Computed values

Task: estimate the LDA result for GaAlSc3YN6 (space group C2) (remark: doubtful: it includes the strain energy of another functional's geometry).
Answer: YSc4GaN6–YAl4GaN6 mixing energy (C2 endmembers as reference) 36.02 meV per atom